1. MgP4 (space group No. 14), conduction electrons: HSE06 + spin-orbit coupling maximum PF/τ at 300 K 6.9 ×10¹⁰ W/(m K² s), maximum PF/τ at 600 K 18 ×10¹⁰ W/(m K² s), maximum PF/τ at 900 K 29 ×10¹⁰ W/(m K² s)
2. BeS (space group No. 186): r²SCAN slope of ω(P) for the highest-energy phonon 6.5 cm-1/GPa, Grüneisen constant of the highest-frequency vibration 0.95, minimum phonon Gruneisen parameter with a low-frequency cutoff of 50 cm-1 -0.2, bulk modulus B 97 GPa; vs lab value: BeS (F-43m): bulk modulus 105 GPa
3. YVF5 (space group No. 15): r2SCAN+U and HSE06 frequency of the most intense IR-active phonon 487 1/cm, infrared intensity I_IR of the strongest IR-active phonon 732 km/mol, sum of infrared (IR) band intensities 2006 km/mol, ω_LO,max 635 1/cm
4. ZnGeTeO6 (space group No. 149): r²SCAN theoretical band gap E_g 2.70 eV